compound  system  theory  remark  lowest temperature of the ALD window (scanned from 50 to 400 °C) [°C]
thermal ALD of Pt on Pt(111) from Pt(CH3)3Cp, then NH3, then H2  doses: 10 Pa for 2 s then 100 Pa for 10 s then 100 Pa for 10 s, with 5 s purges  a mean-field microkinetic model on r2SCAN+rVV10//rev-vdW-DF2 (worse than guessing on published processes)  this model missed its lab check; the precursor already loosens a ligand as it lands; the model has no sink for the precursor's carbon, so any that stays limits growth; the window has gaps  125